DFT-r2SCAN run on GaGe2Sb (I-42d), neutral Ge vacancy, 32-atom cell finished: density of states within about 0.4 eV of the Fermi energy = 0.066 states/eV per atom
TASK run on tetragonal Ti₅CN₄ (I4/mmm) finished: density of states within about 0.4 eV of the Fermi energy = 0.366 states/eV per atom